Computed values

At the r²SCAN level, Lu2ZrSbO4 [P4/mmm, No. 123] shows a density of 8.24 g/cm³, a cohesive energy of 6.70 eV/atom and a states at Fermi level of 0.071 per eV per atom.
Measurements on K2NaMoF6 (Fm-3m) find a density of 3.2 g/cm³ (elpasolite, powder). At the GGA-PBE level, K2NaMoF6 [Fm-3m, No. 225] shows a density of 3.20 g/cm³, an energy above competing phases of 6 meV/atom and a cohesive energy of 4.24 eV/atom.
At the r²SCAN+rVV10 level, GdAg2 [I4/mmm] shows a density of 9.68 g/cm³, an energy above competing phases of -25 meV/atom, a cohesive energy of 3.79 eV/atom and a states at Fermi level of 0.36 per eV per atom.
At the GGA-PBE level, CoHf(BO3)2 [R-3, No. 148] shows a density of 5.85 g/cm³, an energy above competing phases of 66 meV/atom and a cohesive energy of 6.60 eV/atom.
At the GGA-PBE level, K2YIO6 [Fm-3m] shows a density of 4.51 g/cm³ and a cohesive energy of 4.27 eV/atom.
At the GGA-PBE level, CaAuIn2 [Cmcm, No. 63] shows a density of 7.94 g/cm³, an energy above competing phases of -23 meV/atom, a cohesive energy of 2.93 eV/atom and a states at Fermi level of 0.30 per eV per atom.
At the r²SCAN level, LaAuAs [P63/mmc, No. 194] shows a density of 9.43 g/cm³, an energy above competing phases of 75 meV/atom, a cohesive energy of 4.56 eV/atom and a states at Fermi level of 0.09 per eV per atom.
At the r²SCAN+rVV10 level, Mg3MnO4 [Pm-3m] shows a density of 4.12 g/cm³, an energy above competing phases of 30 meV/atom and a cohesive energy of 5.26 eV/atom.
At the r²SCAN level, AgTaF6 [P42/mcm, No. 132] shows a density of 5.69 g/cm³, an energy above competing phases of -41 meV/atom and a cohesive energy of 4.98 eV/atom.
At the r²SCAN+U+rVV10 level, NiFeBr4 [P21, No. 4] shows a density of 4.88 g/cm³.
At the r²SCAN+rVV10 level, Pd2S3Br [C2/m, No. 12] shows a density of 5.22 g/cm³, an energy above competing phases of 25 meV/atom and a cohesive energy of 3.60 eV/atom.
At the r²SCAN+U level, Ni10O11 [C2/m, No. 12] shows a density of 6.03 g/cm³.
According to r²SCAN+U, ZnNi2O4 [I41/a, No. 88] has a density of 5.95 g/cm³.
According to GGA-PBE, HfRuGe [P-62m, No. 189] has a density of 11.82 g/cm³, an energy above competing phases of 17 meV/atom, a cohesive energy of 6.36 eV/atom and a states at Fermi level of 0.40 per eV per atom.
At the GGA-PBE level, CrOF [Pmn21, No. 31] shows a density of 4.48 g/cm³, an energy above competing phases of 53 meV/atom and a cohesive energy of 5.02 eV/atom.
According to r²SCAN, Te4O11F2 [C2/c, No. 15] has a density of 5.90 g/cm³, an energy above competing phases of -1 meV/atom and a cohesive energy of 3.58 eV/atom.